Simulation summary

| formula | space group | method | D(E) averaged from about 0.2 eV below to about 0.2 eV above EF [states/eV per atom] |
|---|---|---|---|
| Cd3Sn2Te5 | C2/m | TASK | 0.140 |
| RuCu | Amm2 | AM05 | 0.926 |